First-principles data

With transition-state theory on rev-vdW-DF2//r²SCAN+rVV10, we obtain for imidazole adsorbed on amorphous HfO₂ with 6.7 OH/nm² (supercell area of 1.19 nm²) (remark: not checked against measurements; one patch of a glass that a learned potential made) an Arrhenius desorption activation energy of the intact molecule at 250 °C of 1.21 eV, a decadic logarithm of the molecular desorption rate constant in s⁻¹ at 150 °C of 3.1, a decadic logarithm of the molecular desorption rate constant in s⁻¹ at 250 °C of 5.9, a decadic logarithm of the molecular desorption rate constant in s⁻¹ at 350 °C of 7.8 and a decadic logarithm of the molecular desorption rate constant in s⁻¹ at 450 °C of 9.1.

Calculations on RuO4 adsorbed on amorphous WO₃ with an OH density of 4.1 nm⁻², as a model of native W oxide (supercell area of 1.46 nm²) with transition-state theory on ωB97M-V//r²SCAN+rVV10 (remark: not checked against measurements; one patch of a glass that a learned potential made) yield an Arrhenius desorption activation energy of the intact molecule at 250 °C of 0.53 eV, a decadic logarithm of the molecular desorption rate constant in s⁻¹ at 150 °C of 9.3, a decadic logarithm of the molecular desorption rate constant in s⁻¹ at 250 °C of 10.5, a decadic logarithm of the molecular desorption rate constant in s⁻¹ at 350 °C of 11.3 and a decadic logarithm of the molecular desorption rate constant in s⁻¹ at 450 °C of 11.9.

Calculations on bis(acetylacetonato)dicarbonylruthenium adsorbed on a full inhibitor layer of bis(dimethylamino)dimethylsilane (bound by SiMe2(NMe2)2 + H* → SiC4H12N* + C2H7N; 0.7 per nm²) on SiOCH model surface of methylated a-SiO₂ (2.8 Si-CH₃/nm², 1.4 OH/nm²) (supercell area of 1.45 nm²) with transition-state theory on optB88-vdW//r²SCAN+rVV10 (remark: not checked against measurements; one patch of a glass that a learned potential made; the slab may have a lower form; with estimated vibrations) yield an Arrhenius desorption activation energy of the intact molecule at 250 °C of 0.99 eV, a decadic logarithm of the molecular desorption rate constant in s⁻¹ at 150 °C of 6.9, a decadic logarithm of the molecular desorption rate constant in s⁻¹ at 250 °C of 9.1 and a decadic logarithm of the molecular desorption rate constant in s⁻¹ at 350 °C of 10.7.

Calculations on Mo(CO)6 adsorbed on a full inhibitor layer of butylphosphonic acid (bound by BuPO3H2 + OH* → PC4H10O3* + H2O; 5.4 per nm²), less one molecule per cell, on amorphous Al₂O₃ with 7.2 OH/nm² (supercell area of 1.11 nm²) with transition-state theory on rev-vdW-DF2//r²SCAN+rVV10 (remark: not checked against measurements; one patch of a glass that a learned potential made; the reference layer relaxed to a lower form; the slab has a lower form; with estimated vibrations) yield an Arrhenius desorption activation energy of the intact molecule at 250 °C of 0.37 eV, a decadic logarithm of the molecular desorption rate constant in s⁻¹ at 150 °C of 11.9 and a decadic logarithm of the molecular desorption rate constant in s⁻¹ at 250 °C of 12.8.

With transition-state theory on optB88-vdW//r²SCAN+rVV10, we obtain for TiCl4 adsorbed on a full inhibitor layer of acetylacetone (enol) (bound by Hacac + NH2* → C5H7O2* + NH3; 3.4 per nm²) on a-Si₃N₄ with 4.3 NH₂/nm² and 4.3 NH/nm² (supercell area of 1.16 nm²) (remark: not checked against measurements; one patch of a glass that a learned potential made; the slab has a lower form; with estimated vibrations) an Arrhenius desorption activation energy of the intact molecule at 250 °C of 0.98 eV, a decadic logarithm of the molecular desorption rate constant in s⁻¹ at 150 °C of 5.4, a decadic logarithm of the molecular desorption rate constant in s⁻¹ at 250 °C of 7.6 and a decadic logarithm of the molecular desorption rate constant in s⁻¹ at 350 °C of 9.1.

With transition-state theory on optB88-vdW//r²SCAN+rVV10, we obtain for MoO2Cl2 adsorbed on a full inhibitor layer of bis(dimethylamino)dimethylsilane (bound by SiMe2(NMe2)2 → SiC4H12N* + C2H6N*; 1.1 per nm²), less one molecule per cell, on bare TiN(100) (1.78 nm² cell) (remark: not checked against measurements; its electronic state is in doubt; with estimated vibrations) an Arrhenius desorption activation energy of the intact molecule at 400 °C of 4.59 eV, a decadic logarithm of the molecular desorption rate constant in s⁻¹ at 250 °C of -25.1, a decadic logarithm of the molecular desorption rate constant in s⁻¹ at 400 °C of -15.3 and a decadic logarithm of the molecular desorption rate constant in s⁻¹ at 550 °C of -9.0.

Calculations on MoO2Cl2 adsorbed on a full inhibitor layer of ethanol (bound by EtOH → C2H5O* + ½ H2; 5.9 per nm²), less one molecule per cell, on bare molybdenum(110) (supercell area of 1.54 nm²) with transition-state theory on optB88-vdW//r²SCAN+rVV10 (remark: not checked against measurements; the reference layer relaxed to a lower form; with estimated vibrations) yield an Arrhenius desorption activation energy of the intact molecule at 400 °C of 3.75 eV, a decadic logarithm of the molecular desorption rate constant in s⁻¹ at 250 °C of -18.0, a decadic logarithm of the molecular desorption rate constant in s⁻¹ at 400 °C of -9.9 and a decadic logarithm of the molecular desorption rate constant in s⁻¹ at 550 °C of -4.8.

Calculations on methoxo(methyl)bis(methylcyclopentadienyl)hafnium adsorbed on a full inhibitor layer of acetylacetone (enol) (bound by Hacac → C5H7O2* + ½ H2; 2.5 per nm²) on bare ruthenium(0001) (supercell area of 1.57 nm²) with transition-state theory on rev-vdW-DF2//r²SCAN+rVV10 (remark: not checked against measurements; with estimated vibrations) yield an Arrhenius desorption activation energy of the intact molecule at 250 °C of 0.75 eV, a decadic logarithm of the molecular desorption rate constant in s⁻¹ at 150 °C of 9.8, a decadic logarithm of the molecular desorption rate constant in s⁻¹ at 250 °C of 11.5 and a decadic logarithm of the molecular desorption rate constant in s⁻¹ at 350 °C of 12.7.

With transition-state theory on optB88-vdW//r²SCAN+rVV10, we obtain for RuO4 adsorbed on a full inhibitor layer of 1-hexyne (bound by BuCCH → C6H9* + ½ H2; 6.1 per nm²), less one molecule per cell, on bare copper(111) (supercell area of 1.48 nm²) (remark: not checked against measurements; the inhibitors move aside, over an unknown barrier; with estimated vibrations) an Arrhenius desorption activation energy of the intact molecule at 250 °C of 2.86 eV, a decadic logarithm of the molecular desorption rate constant in s⁻¹ at 150 °C of -17.1, a decadic logarithm of the molecular desorption rate constant in s⁻¹ at 250 °C of -10.6 and a decadic logarithm of the molecular desorption rate constant in s⁻¹ at 350 °C of -6.2.

With transition-state theory on r²SCAN+rVV10, we obtain for (cyclopentadienyl)tris(dimethylamido)hafnium adsorbed on a full inhibitor layer of butyl(dimethylamino)dimethylsilane (bound by SiMe2(nBu)(NMe2) → SiC8H20N* + ½ H2; 2.0 per nm²) on bare W(110) (1.48 nm² cell) (remark: not checked against measurements; with estimated vibrations) an Arrhenius desorption activation energy of the intact molecule at 250 °C of 0.88 eV, a log10 of the pre-exponential for desorption of the adsorbed molecule without reaction, in s⁻¹, at 250 °C of 19.1, a decadic logarithm of the molecular desorption rate constant in s⁻¹ at 150 °C of 8.6, a decadic logarithm of the molecular desorption rate constant in s⁻¹ at 250 °C of 10.6 and a decadic logarithm of the molecular desorption rate constant in s⁻¹ at 350 °C of 12.0.

Calculations on tetrakis(dimethylamido)zirconium adsorbed on a full inhibitor layer of bis(dimethylamino)dimethylsilane (bound by SiMe2(NMe2)2 + H* → SiC4H12N* + C2H7N; 2.3 per nm²), less one molecule per cell, on hydroxylated m-ZrO₂(-111) with 4.5 bridging OH/nm² (supercell area of 1.33 nm²) with transition-state theory on rev-vdW-DF2//r²SCAN+rVV10 (remark: not checked against measurements; with estimated vibrations) yield an Arrhenius desorption activation energy of the intact molecule at 250 °C of 1.47 eV, a decadic logarithm of the molecular desorption rate constant in s⁻¹ at 150 °C of 7.7 and a decadic logarithm of the molecular desorption rate constant in s⁻¹ at 250 °C of 11.1.

Calculations on bis(ethylbenzene)molybdenum adsorbed on amorphous TiO₂ with 4.1 OH/nm² (supercell area of 1.46 nm²) with transition-state theory on r²SCAN+rVV10 (remark: not checked against measurements; an electron probably moves on adsorption; one patch of a glass that a learned potential made; the adsorbed molecule is an ion) yield an Arrhenius desorption activation energy of the intact molecule at 250 °C of 1.57 eV, a log10 of the pre-exponential for desorption of the adsorbed molecule without reaction, in s⁻¹, at 250 °C of 18.5, a decadic logarithm of the molecular desorption rate constant in s⁻¹ at 150 °C of -0.2, a decadic logarithm of the molecular desorption rate constant in s⁻¹ at 250 °C of 3.4, a decadic logarithm of the molecular desorption rate constant in s⁻¹ at 350 °C of 5.8 and a decadic logarithm of the molecular desorption rate constant in s⁻¹ at 450 °C of 7.5.